First-principles data

Crystal  Case  Method  Remark  Silicon 2p core-electron binding energy relative to its average inside the Si with the defect absent [eV]
SiO2/Si(001) (model 3)  Si atom (bonded to 2 O at 1.64 to 1.65 Å and 2 Si at 2.32 to 2.35 Å; 0.6 Å from the defect's centre; 0.9 Å into the Si from the interface) at a regular Si-Si bond with added F (charge 0; spin moment 1 μB; 0.5 Å into the Si from the interface) in a stack  r²SCAN ΔSCF on HSE06 geometries  atoms' shifts narrowly missed their lab check; one small model of the interface; the mean of any spin-split line; the passivant doesn't stay bonded at the defect; the named bond stays whole, and another breaks; the frozen core made Si's shifts 12% too large in test molecules  1.83